CdNb2Ni3Sn3 (I-4m2, No. 119); r²SCAN; enthalpy of formation -0.2 eV atom⁻¹